Calculated properties

Compound  Space group  Case  Functional  Result
WVS2Te2  P-6m2  spin-polarized, FM  DFT-LDA  density of states within about 0.4 eV of the Fermi level 0.682 states/eV per atom; spin polarisation near the Fermi level -7.37 %; largest spin moment on one atom 0.335 μB
CuNiO2  Pmmm  -1% uniaxial strain along [010]  HSE  density of states within about 0.4 eV of the Fermi level 0.204 states/eV per atom
Ta<sub>2</sub>TiMo<sub>9</sub>  Immm, no. 71  fixed Hf<sub>2</sub>TiMo<sub>9</sub> cell  GGA-PBEsol  density of states within about 0.4 eV of the Fermi level 0.561 states/eV per atom
HfZrFe4  P-3m1  on the lattice of HfTiFe4  SCAN+rVV10  density of states within about 0.4 eV of the Fermi level 0.601 states/eV per atom; spin polarisation near the Fermi level -13.46 %; largest spin moment on one atom 2.365 μB
In<sub>4</sub>SbAs<sub>3</sub>Sn<sub>4</sub>S<sub>4</sub>  R3m, no. 160  -  r²SCAN  density of states within about 0.4 eV of the Fermi level 0.117 states/eV per atom
HfZrV<sub>4</sub>  Cm, no. 8  fixed ZrTaV<sub>4</sub> cell  r²SCAN  density of states within about 0.4 eV of the Fermi level 1.626 states/eV per atom
Mg<sub>5</sub>Pt<sub>6</sub>Al  Immm, no. 71  -  GGA-PBEsol  density of states within about 0.4 eV of the Fermi level 0.226 states/eV per atom; shear modulus (Hill average) 73.62 GPa; Young's modulus (Hill average) 189.4 GPa; Poisson's ratio (Hill average) 0.286; longitudinal speed of sound in a polycrystal 4.511 km/s; transverse speed of sound in a polycrystal 2.468 km/s
ZrPt<sub>6</sub>Ag  Cmmm, no. 65  P4/mmm ordering  r²SCAN  density of states within about 0.4 eV of the Fermi level 0.761 states/eV per atom
Sb<sub>2</sub>AsTe  C2/m, no. 12  -  HSE  density of states within about 0.4 eV of the Fermi level 0.496 states/eV per atom
NbW<sub>3</sub>Ni<sub>4</sub>Ge<sub>4</sub>  Pm, no. 6  -  optB88-vdW  density of states within about 0.4 eV of the Fermi level 0.480 states/eV per atom
AlGaSnBi<sub>2</sub>  P4<sub>2</sub>/mmc, no. 131  -  GGA-PBEsol  density of states within about 0.4 eV of the Fermi level 0.500 states/eV per atom
TaW4MoAs6  P3m1  +1.6% uniaxial strain along [0001], other dimensions held  GGA-PBEsol  density of states within about 0.4 eV of the Fermi level 0.968 states/eV per atom; energy relative to the unstrained cell 5.100 meV/atom; uniaxial stress, positive in tension 6.086 GPa